InGaZnO<sub>4</sub> (amorphous), Zn atom (bonded to 4 O; 3.30 Å from the defect) at an O vacancy (charge 0; the missing O was bonded to 1 In, 1 Ga and 2 Zn; nearest metals Ga at 1.5 Å, Zn at 1.7 Å, In at 2.3 Å, Zn at 2.6 Å and Zn at 3.3 Å) by LAK on r2SCAN geometries (remark: such values missed their lab check; a learned potential made the glass) -> ⁶⁷Zn quadrupole coupling C_Q (eQV_zz/h) 18.0 MHz